First-principles data

- In2Sn2Bi [I4/mmm]: r²SCAN+rVV10 absorption of a small sphere in water (400 to 700 nm) 4.9 μm²/μm³, absorption of a small sphere in water (700 to 1350 nm) 1.7 μm²/μm³
- Pt5Zn2Ge [Pbam]: DFT-r2SCAN absorption of a small sphere in water (400 to 700 nm) 15 μm²/μm³, absorption of a small sphere in water (700 to 1350 nm) 2.5 μm²/μm³
- Zr₃Rh₄ [R-3]: DFT-r2SCAN absorption of a small sphere in water (400 to 700 nm) 11 μm²/μm³, absorption of a small sphere in water (700 to 1350 nm) 4.2 μm²/μm³
- ZrAu₂Zn [Fm-3m]: DFT-r2SCAN absorption of a small sphere in water (400 to 700 nm) 17 μm²/μm³, absorption of a small sphere in water (700 to 1350 nm) 6.5 μm²/μm³
- Pt2AlSi [P4mm]: DFT-r2SCAN absorption of a small sphere in water (400 to 700 nm) 11 μm²/μm³, absorption of a small sphere in water (700 to 1350 nm) 6.8 μm²/μm³
- SrCaRhCu [Amm2]: DFT-r2SCAN absorption of a small sphere in water (400 to 700 nm) 22 μm²/μm³, absorption of a small sphere in water (700 to 1350 nm) 6.8 μm²/μm³
- LaNiCuAl [R3m]: DFT-r2SCAN absorption of a small sphere in water (400 to 700 nm) 22 μm²/μm³, absorption of a small sphere in water (700 to 1350 nm) 5.1 μm²/μm³
- Sc₂Pt₂Zn [P4/mbm]: DFT-r2SCAN absorption of a small sphere in water (400 to 700 nm) 19 μm²/μm³, absorption of a small sphere in water (700 to 1350 nm) 5.4 μm²/μm³
- YCu5Ga2 [Immm]: DFT-r2SCAN absorption of a small sphere in water (400 to 700 nm) 28 μm²/μm³, absorption of a small sphere in water (700 to 1350 nm) 2.7 μm²/μm³
- ZrPdIn [P6₃/mmc]: DFT-r2SCAN absorption of a small sphere in water (400 to 700 nm) 15 μm²/μm³, absorption of a small sphere in water (700 to 1350 nm) 4.3 μm²/μm³
- hexagonal Laves phase ScFe₂ [P6₃/mmc]: DFT-r2SCAN absorption of a small sphere in water (400 to 700 nm) 15 μm²/μm³, absorption of a small sphere in water (700 to 1350 nm) 4.6 μm²/μm³
- MgIn₄Sn₃ [Immm]: DFT-r2SCAN absorption of a small sphere in water (400 to 700 nm) 5.4 μm²/μm³, absorption of a small sphere in water (700 to 1350 nm) 1.4 μm²/μm³